First-principles data

With r²SCAN, we obtain for a (30-1)-oriented surface of Cd2Si2As3P [#5] a surface energy γ of 0.7 J/m^2.

With r²SCAN, we obtain for interstitial He in Ti4Ni2As3 [Amm2] an interstitial helium binding energy of -3.12 eV, a relaxation volume of one He interstitial of 8.2 Å^3 and a change in total magnetization of the cell upon insertion of one He atom of 0.00 μ_B.